DFT results

| Compound | Symmetry | System | Method | Remark | Result |
|---|---|---|---|---|---|
| AuAgIn2 | P3m1, #156 | at 2 GPa | PBEsol | - | electronic density of states near the Fermi level (within about 0.2 eV) 0.333 states/eV per atom |
| Cs2IrF5 | P4/mmm | - | PET-OMat-S (machine-learned potential) | - | GH 10.77 GPa; VRH Young's modulus 27.73 GPa; c11 27.79 GPa; c12 10.29 GPa; c13 11.71 GPa; c33 102.0 GPa |
| Zr4Mo3 | I4/mmm, #139 | - | r2SCAN | - | electronic density of states near the Fermi level (within about 0.2 eV) 1.303 states/eV per atom |
| iridium tetrafluoride | Fdd2, #43 | +1% biaxial strain in the (100) plane, other dimensions held | PBEsol | - | magnetic moment 0.20 Bohr magnetons per atom |
| Al5P2AsSb2 | Imm2, #44 | - | PBEsol | without LO-TO splitting | ω_max(Γ) 413 cm-1 |
| Ni3Al | Cmmm | - | HSE03 | doubtful | mean Fermi speed 3.609 10⁵ m/s |
| Fe3Al2 | Fdd2, #43 | - | PBEsol | - | volume 12.1 Å^3/atom |
| K2Li2SrP2 | R-3m, #166 | -1% biaxial strain in the (0001) plane | PBEsol | - | volume 29.3 Å^3/atom |
| scheelite-type barium molybdate | I4_1/a, #88 | -3% uniaxial strain along [100] | r2SCAN | - | hole effective mass (harmonic mean over directions) 2.985 mₑ; total energy per atom referenced to zero strain 2.485 meV/atom; applied uniaxial stress (σ > 0 for tension) -1.513 GPa |
| Co8Fe4SnSi3 | Pm-3m, #221 | - | r2SCAN | - | crystallographic density Dx 8.066 g/cm^3; average nearest-neighbor distance ⟨dNN⟩ 2.427 Å; unit cell dimension a 5.696 Å; average distance from the Sn site to its 8 nearest neighbors 2.546 Å |
| ordered CaS0.5Se0.5 | I-42d, #122 | - | PET-OMat-S (machine-learned potential) | - | volume 33.5 Å^3/atom |
| PdO2F | C222_1, #20 | - | LDA | - | electronic density of states near the Fermi level (within about 0.2 eV) 0.484 states/eV per atom |